Simulation summary

Task: estimate the ωB97M-V/SMD//B3LYP-D4 result for the aqueous cleavage of the Si-Ge bond of Si(GeH3)2F-GeH3 (a cluster model of SiGe) by F⁻ (3 further explicit waters, etchant at 1 mol/L, associative path) (remark: this method missed its lab check; ωB97M-V's barriers for Ge and SiGe are far above those from measured etch rates).
Answer: Gibbs energy barrier at 25 °C (largest rise from the reactants or any minimum reached first) 51.6 kJ/mol, log10 of the Eyring rate per bond in s⁻¹ (25 °C, 1 mol/L of etchant) 3.8 and log10 of the second-order Eyring rate constant per bond in L mol⁻¹ s⁻¹ (25 °C, dilute limit) 3.8

Q: What does RPBE//rev-vdW-DF2 give for CH3 adsorbed on Al-terminated θ-CuAl2(001) precovered with 8.2 CH3 per nm² (slab cell with a surface area of 1.46 nm²) (remark: the same calculation in rev-vdW-DF2 missed its lab check on clean surfaces; the surface itself rearranges; the layer rearranges into a higher form than its reference, and a lower one may exist)?
A: The adsorption energy (negative if bound) is -0.41 eV and the change in adsorption energy from the clean surface (positive if weaker) is 1.54 eV.